| compound | case | theory | remark | result |
|---|---|---|---|---|
| amorphous In-Zn-O with In:Zn = 2:1 | O atom (bonded to 2 In and 1 Zn; to 3 In and 1 Zn without the defect; 1.77 Å from the defect) at interstitial H (charge +1; as a hydroxyl; nearest metals Zn at 2.4 Å, In at 2.6 Å, In at 2.7 Å, In at 2.7 Å and Zn at 3.0 Å) | HSE06 on r2SCAN geometries | such values missed their lab check; a learned potential made the glass; includes a lasting rearrangement of the glass | ¹⁷O QCC (C_Q) 4.41 MHz |
| amorphous In-Zn-O with In:Zn = 1:3 | O atom (bonded to 5 Zn at 1.96 to 2.21 Å), sample 5, generated by quenching, no defect introduced | r2SCAN with semicore states | such values missed their lab check; a learned potential made the glass | ¹⁷O QCC (C_Q) 2.03 MHz |
| amorphous Ga-Zn oxide (Ga:Zn = 1:1) | O atom (bonded to 2 Ga and 1 Zn; 2.94 Å from the defect) at an O vacancy (charge 0; the missing O was bonded to 1 Ga and 3 Zn; nearest metals Zn at 1.6 Å, Ga at 1.6 Å, Zn at 1.8 Å, Ga at 3.0 Å and Zn at 3.0 Å) | HSE06 on r2SCAN geometries | such values missed their lab check; a learned potential made the glass | ¹⁷O QCC (C_Q) 5.82 MHz |
| amorphous InGaZnO4 | O atom (bonded to 1 In, 1 Ga and 2 Zn; to 1 In, 1 Ga and 1 Zn without the defect; 2.89 Å from the defect) at an O vacancy with one H 2.1 Å away (charge -1; as H on metal; the missing O was bonded to 1 Ga and 2 Zn; the metals nearest to the vacant site are Zn at 1.4 Å, Ga at 1.6 Å, Zn at 2.8 Å, Zn at 3.4 Å and Zn at 3.6 Å) | DFT (r2SCAN) | such values missed their lab check; a learned potential made the glass; metals trap two of the electrons, and in HSE06 such forms are almost never as stable as charge +1 | ¹⁷O QCC (C_Q) 3.96 MHz; EFG tensor asymmetry 0.89 |
| amorphous indium gallium zinc oxide with an atomic ratio of In:Ga:Zn = 1:1:2 | O atom (bonded to 2 Ga and 1 Zn; 3.12 Å from the defect) at an O vacancy (charge +2; the missing O was bonded to 1 In and 2 Zn; nearest metals Zn at 2.0 Å, Zn at 2.4 Å, In at 2.7 Å, Ga at 3.1 Å and Ga at 3.5 Å) | LAK on r2SCAN geometries | such values missed their lab check; a learned potential made the glass | ¹⁷O QCC (C_Q) 5.18 MHz |
| amorphous indium gallium zinc oxide with an atomic ratio of In:Ga:Zn = 1:1:4 | O atom (bonded to 2 In and 2 Zn; 3.28 Å from the defect) at an O vacancy (charge 0; the missing O was bonded to 2 In and 2 Zn; nearest metals In at 1.5 Å, Zn at 1.8 Å, Zn at 2.2 Å, Ga at 3.0 Å and In at 3.1 Å) | LAK on r2SCAN geometries | such values missed their lab check; a learned potential made the glass | ¹⁷O QCC (C_Q) 2.65 MHz |
| amorphous indium gallium zinc oxide with an atomic ratio of In:Ga:Zn = 2:3:1 | O atom (bonded to 2 In and 1 Ga at 1.83 to 2.15 Å), sample 5, generated by quenching, no defect introduced | r2SCAN with semicore states | such values missed their lab check; a learned potential made the glass | ¹⁷O QCC (C_Q) 6.17 MHz |
| amorphous In-Ga-O with In:Ga = 3:1 | O atom (bonded to 2 In and 1 Ga at 1.82 to 2.17 Å) (the lower in coupling of 2 such), sample 6, generated by quenching, no defect introduced | r2SCAN with semicore states | such values missed their lab check; a learned potential made the glass | ¹⁷O QCC (C_Q) 4.48 MHz |